Calculated properties

* orthorhombic Cu2SiSe3 (Imm2), chlorine on the selenium site (next to 3 Cu and 1 Si), 1 of 15 replaced: SOGGA N(E) within ~0.4 eV of EF 0.121 states/eV per atom
* tetragonal Ti2NiZn5 (I4/mmm), neutral nickel-on-titanium antisite, 32-atom supercell: DFT-HSE06 N(E) within ~0.4 eV of EF 0.353 states/eV per atom, spin polarization P close to the Fermi level 2.69 %, net μ_spin per cell 4.527 Bohr magnetons, largest local magnetic moment (spin contribution) 0.983 Bohr magnetons
* orthorhombic TaRhNi2 (Amm2), neutral vacant nickel site (site 1 of 3), 32-atom supercell: r²SCAN+rVV10 N(E) within ~0.4 eV of EF 0.476 states/eV per atom
* NiAs-type PtSn (P6_3/mmc): v2-sregTM N(E) within ~0.4 eV of EF 0.371 states/eV per atom
* tetragonal BaRh2Zn2 (I4/mmm): DFT-HSE06 N(E) within ~0.4 eV of EF 0.284 states/eV per atom
* tetragonal SrCaCu2O4 (I4/mmm): DFT-PBEsol N(E) within ~0.4 eV of EF 0.204 states/eV per atom, G_Hill 71.82 GPa, Young's modulus E in the Hill approximation 181.4 GPa, alloy formation enthalpy from the P4/mmm parent compounds SrCuO2 and CaCuO2 16.25 meV/atom, ν (Hill average) 0.263, isotropic aggregate VP 6.453 km s⁻¹
* monoclinic Hf3TiSe6Te2 (P2/m), iodine on the tellurium site, 1 of 4 replaced: r²SCAN+D3(BJ) N(E) within ~0.4 eV of EF 0.344 states/eV per atom
* rhombohedral Sc4PtAu2Zn (R-3m), copper on the platinum site, 1 of 4 replaced: DFT-HSE06 N(E) within ~0.4 eV of EF 0.490 states/eV per atom
* Sr2FeO3Cl (P4/nmm), N substituting for O (next to 1 Fe), 16.7% N: LDA+U N(E) within ~0.4 eV of EF 0.141 states/eV per atom, spin polarization P close to the Fermi level 99.34 %, net μ_spin per cell 9 Bohr magnetons, largest local magnetic moment (spin contribution) 4.081 Bohr magnetons
* Sr2Al3Sn (R-3m): optB88-vdW N(E) within ~0.4 eV of EF 0.422 states/eV per atom
* L12 scandium trialuminide, neutral vacant aluminum site, 32-atom supercell: rev-vdW-DF2 N(E) within ~0.4 eV of EF 0.354 states/eV per atom
* anti-CdI2-type dititanium oxide, nitrogen on the oxygen site, dopant: N, 5.56%: HISS N(E) within ~0.4 eV of EF 0.228 states/eV per atom
* alpha-molybdenum diboride, lithium on the molybdenum site, 1 of 18 replaced: DFT-HSE06 N(E) within ~0.4 eV of EF 0.363 states/eV per atom
* SrLaIr (P3m1), neutral La interstitial, 27-atom cell: DFT-r2SCAN N(E) within ~0.4 eV of EF 0.635 states/eV per atom
* cubic AuCu4Sn (F-43m), silicon on the tin site, 1 of 4 replaced: DFT-HSE06 N(E) within ~0.4 eV of EF 0.274 states/eV per atom
* hexagonal HfZr3N4 (P-6m2), neutral hafnium-on-zirconium antisite (site 2 of 2), 32-atom supercell: r²SCAN+D3(BJ)-ATM N(E) within ~0.4 eV of EF 0.249 states/eV per atom